First-principles data

RbNaMgP₂O₇ (Cmc2₁)
functional: DFT (r2SCAN)
zz component of the Rb electric-field-gradient tensor in its principal axis system: 6.23 ×10²¹ V/m²
Rb-site field-gradient asymmetry parameter: 0.65
Rb quadrupolar coupling magnitude: 20.1 MHz
highest nuclear quadrupole resonance frequency of rubidium: 10.7 MHz
zz component of the Na electric-field-gradient tensor in its principal axis system: -0.89 ×10²¹ V/m²
Na-site field-gradient asymmetry parameter: 0.55

Cs₃TlV₂Cl₉ (C2/m)
functional: r²SCAN+U+rVV10
zz component of the Tl electric-field-gradient tensor in its principal axis system: -4.47 ×10²¹ V/m²
Tl-site field-gradient asymmetry parameter: 0.15
zz component of the V electric-field-gradient tensor in its principal axis system: -3.72 ×10²¹ V/m²
V-site field-gradient asymmetry parameter: 0.13
V quadrupolar coupling magnitude: 4.68 MHz
highest nuclear quadrupole resonance frequency of vanadium: 1.00 MHz

CaCr2O7 (P21)
functional: DFT (r2SCAN)
zz component of the Ca electric-field-gradient tensor in its principal axis system: 2.29 ×10²¹ V/m²
Ca-site field-gradient asymmetry parameter: 0.77
Ca quadrupolar coupling magnitude: 2.26 MHz
highest nuclear quadrupole resonance frequency of calcium: 0.455 MHz

Zr2Rh2Ag (P4/mbm)
functional: DFT (r2SCAN)
zz component of the Zr electric-field-gradient tensor in its principal axis system: 5.05 ×10²¹ V/m²
Zr-site field-gradient asymmetry parameter: 0.60
Zr quadrupolar coupling magnitude: 21.5 MHz
highest nuclear quadrupole resonance frequency of zirconium: 6.07 MHz
zz component of the Rh electric-field-gradient tensor in its principal axis system: 6.03 ×10²¹ V/m²
Rh-site field-gradient asymmetry parameter: 0.79

Ge₂SiF₈ (C2/m)
functional: r²SCAN+rVV10
zz component of the Ge electric-field-gradient tensor in its principal axis system: -17.9 ×10²¹ V/m²
Ge-site field-gradient asymmetry parameter: 0.12
Ge quadrupolar coupling magnitude: 84.7 MHz
highest nuclear quadrupole resonance frequency of germanium: 14.1 MHz
zz component of the Si electric-field-gradient tensor in its principal axis system: -1.01 ×10²¹ V/m²
Si-site field-gradient asymmetry parameter: 0.13

LaPd₂ZnAl (I-4m2)
functional: DFT (r2SCAN)
zz component of the Al electric-field-gradient tensor in its principal axis system: -1.23 ×10²¹ V/m²
Al-site field-gradient asymmetry parameter: 0.00
Al quadrupolar coupling magnitude: 4.35 MHz
highest nuclear quadrupole resonance frequency of aluminum: 1.30 MHz

Ba₂ScMg₃Sn₄ (P-4m2)
functional: DFT (r2SCAN)
zz component of the Ba electric-field-gradient tensor in its principal axis system: -1.31 ×10²¹ V/m²
Ba-site field-gradient asymmetry parameter: 0.16
Ba quadrupolar coupling magnitude: 7.45 MHz
highest nuclear quadrupole resonance frequency of barium: 3.74 MHz
zz component of the Sc electric-field-gradient tensor in its principal axis system: 0.60 ×10²¹ V/m²
Sc-site field-gradient asymmetry parameter: 0.00

La₈IrGa₃ (P6₃mc)
functional: DFT (r2SCAN)
zz component of the Ga electric-field-gradient tensor in its principal axis system: -1.51 ×10²¹ V/m²
Ga-site field-gradient asymmetry parameter: 0.94
Ga quadrupolar coupling magnitude: 6.26 MHz
highest nuclear quadrupole resonance frequency of gallium: 3.56 MHz

KLiPbSe₂ (C2/m)
functional: r²SCAN+rVV10
zz component of the K electric-field-gradient tensor in its principal axis system: -1.19 ×10²¹ V/m²
K-site field-gradient asymmetry parameter: 0.58
K quadrupolar coupling magnitude: 1.74 MHz
highest nuclear quadrupole resonance frequency of potassium: 0.918 MHz
zz component of the Li electric-field-gradient tensor in its principal axis system: -0.046 ×10²¹ V/m²
Li-site field-gradient asymmetry parameter: 0.59

Cs₂Rb₂CdSb₂ (R-3m)
functional: r²SCAN+rVV10
zz component of the Cs electric-field-gradient tensor in its principal axis system: 0.55 ×10²¹ V/m²
Cs-site field-gradient asymmetry parameter: 0.00
Cs quadrupolar coupling magnitude: 0.045 MHz
highest nuclear quadrupole resonance frequency of cesium: 0.010 MHz
zz component of the Rb electric-field-gradient tensor in its principal axis system: 5.85 ×10²¹ V/m²
Rb-site field-gradient asymmetry parameter: 0.00

AgNi₅Te₈ (F-43m)
functional: DFT (r2SCAN)
zz component of the Ag electric-field-gradient tensor in its principal axis system: 0.00 ×10²¹ V/m²

Fr2CaZn3F12 (R-3m)
functional: DFT (r2SCAN)
zz component of the Fr electric-field-gradient tensor in its principal axis system: -2.83 ×10²¹ V/m²
Fr-site field-gradient asymmetry parameter: 0.00
zz component of the Ca electric-field-gradient tensor in its principal axis system: 2.16 ×10²¹ V/m²
Ca-site field-gradient asymmetry parameter: 0.00
Ca quadrupolar coupling magnitude: 2.13 MHz
highest nuclear quadrupole resonance frequency of calcium: 0.456 MHz

Sc2Fe3Si5 (P4/mnc)
functional: DFT (r2SCAN)
zz component of the Sc electric-field-gradient tensor in its principal axis system: 2.45 ×10²¹ V/m²
Sc-site field-gradient asymmetry parameter: 0.48
Sc quadrupolar coupling magnitude: 13.0 MHz
highest nuclear quadrupole resonance frequency of scandium: 2.73 MHz

Ni9Sn2S2 (I-4m2)
functional: DFT (r2SCAN)
zz component of the Sn electric-field-gradient tensor in its principal axis system: -1.10 ×10²¹ V/m²
Sn-site field-gradient asymmetry parameter: 0.86
zz component of the S electric-field-gradient tensor in its principal axis system: -2.87 ×10²¹ V/m²
S-site field-gradient asymmetry parameter: 0.26
S quadrupolar coupling magnitude: 4.82 MHz
highest nuclear quadrupole resonance frequency of sulfur: 2.44 MHz

Y₆SnSb₅ (C2/m)
functional: r²SCAN+rVV10
zz component of the Sn electric-field-gradient tensor in its principal axis system: 1.57 ×10²¹ V/m²
Sn-site field-gradient asymmetry parameter: 0.03

Pd₃InAl₂ (P4/mmm)
functional: DFT (r2SCAN)
zz component of the In electric-field-gradient tensor in its principal axis system: -4.54 ×10²¹ V/m²
In-site field-gradient asymmetry parameter: 0.00
In quadrupolar coupling magnitude: 84.7 MHz
highest nuclear quadrupole resonance frequency of indium: 14.1 MHz
zz component of the Al electric-field-gradient tensor in its principal axis system: 0.60 ×10²¹ V/m²
Al-site field-gradient asymmetry parameter: 0.00